Simulation summary

With DFT (r2SCAN), we obtain for LaPtO3 (space group Pbcm) a sizes of spin moments (with spin-orbit coupling, Pt) of 0.00 μB and a sizes of spin moments (with spin-orbit coupling, O) of 0.00 μB.
Calculations on CsNbO(P$_{2}$O$_{7}$) (space group P2$_{1}$/c, No. 14) with DFT (r2SCAN) yield a formation energy of -2.60 eV per atom.
Calculations on C$_{13}$H$_{21}$BrMgO (space group P$\bar{1}$, No. 2) with r2SCAN+rVV10 yield an electron mass (at 13° from [01−1]) of 3.3 m_e, an electron mass (at 13° from [110]) of 5.3 m_e and an electron mass (at 20° from [1−10]) of 7.5 m_e.
Calculations on SrPd$_{4}$Ga$_{2}$Al (space group R$\bar{3}$m, No. 166) with DFT (r2SCAN) yield a volume of 18.1 Å³ per atom.
Calculations on K2EuF6 (space group Immm) with DFT (r2SCAN) yield an electrons per atom (filled shells, F 2p) of 5.6 and a band centre from the valence band top (filled shells, F 2p) of -1.33 eV.
Calculations on Sc5ZrP6 (space group C2/m) with DFT (r2SCAN) yield a states at the Fermi level of 0.17 per eV per atom.
Calculations on KGaAs$_{2}$O$_{7}$ (space group P$\bar{1}$, No. 2) with hybrid DFT (HSE06) yield a calculated band gap of 5.06 eV.
With r2SCAN+rVV10, we obtain for C$_{10}$H$_{10}$Cu$_{3}$N$_{4}$O$_{12}$ (space group P2$_{1}$/c, No. 14) a bulk modulus of 38 GPa.